Within r²SCAN+rVV10, Cu2CdSnTe2Se2 (Fmm2) is found to have a vib. free energy (50 K) of 22 meV per atom, a vib. free energy (100 K) of 15 meV per atom, a vib. free energy (200 K) of -12 meV per atom, a vib. free energy (298 K) of -50 meV per atom, a vib. free energy (600 K) of -212 meV per atom and a vib. free energy (1000 K) of -486 meV per atom.
Within r2SCAN, Ca4HoO(BO3)3 (Cm) (absolute temperature 300 K) is found to have a phonon frequency below which 50% of the heat is carried for a grain size of 100 nm of 87 cm⁻¹ and a phonon frequency below which 90% of the heat is carried for a grain size of 100 nm of 295 cm⁻¹.